Calculated properties

Co7Mn2Se8 (I-4m2) by r²SCAN -> site magnetic moment (max.) 3.97 Bohr magnetons, μ0M 0.30 T
CuLi₂F₆ (P4₂/mnm) by r²SCAN -> site magnetic moment (max.) 0.56 Bohr magnetons, μ0M 0.00 T, energy by which FM order is favored over the best competing order -9.4 meV per magnetic atom
OsMnLaO₆ (P312) by r2SCAN+U -> site magnetic moment (max.) 2.56 Bohr magnetons, μ0M 0.00 T, energy by which FM order is favored over the best competing order -22 meV per magnetic atom
EuInBS3 (C2/m) by r2SCAN+rVV10 (remark: the magnetic order is undecided) -> site magnetic moment (max.) 6.82 Bohr magnetons, μ0M 0.57 T, absolute value of the spin polarization at EF 90 %, energy by which FM order is favored over the best competing order 4 meV per magnetic atom
Au₅Mg₃Gd₂ (R3̄m) by r2SCAN+rVV10 -> site magnetic moment (max.) 7.10 Bohr magnetons, μ0M 0.00 T, absolute value of the spin polarization at EF 0.0 %, energy by which FM order is favored over the best competing order -4 meV per magnetic atom
EuLiAs (P6̄m2) by r²SCAN -> site magnetic moment (max.) 6.84 Bohr magnetons, μ0M 1.21 T, absolute value of the spin polarization at EF 100 %, energy by which FM order is favored over the best competing order 12 meV per magnetic atom
RuK₂Br₆ (I4/mmm) by r2SCAN+rVV10 -> site magnetic moment (max.) 1.38 Bohr magnetons, μ0M 0.00 T, energy by which FM order is favored over the best competing order -26 meV per magnetic atom
CuFeCl4 (P-42c) by r²SCAN -> site magnetic moment (max.) 3.71 Bohr magnetons, μ0M 0.00 T, energy by which FM order is favored over the best competing order -1 meV per magnetic atom
FeCuP (P4/nmm) by r²SCAN -> site magnetic moment (max.) 1.33 Bohr magnetons, μ0M 0.00 T, absolute value of the spin polarization at EF 0.0 %, energy by which FM order is favored over the best competing order -22.5 meV per magnetic atom
Na6Fe(SO4)(OH)6 (R3) by r²SCAN (remark: the magnetic order is undecided) -> site magnetic moment (max.) 3.95 Bohr magnetons, μ0M 0.13 T
MnBaCl₆ (R3̄) by GGA-PBE -> site magnetic moment (max.) 2.73 Bohr magnetons, μ0M 0.00 T, energy by which FM order is favored over the best competing order -3 meV per magnetic atom
elpasolite CeLiCs₂Br₆ by r2SCAN+U (remark: the magnetic order is undecided) -> site magnetic moment (max.) 1.00 Bohr magnetons, μ0M 0.03 T, energy by which FM order is favored over the best competing order 0.0 meV per magnetic atom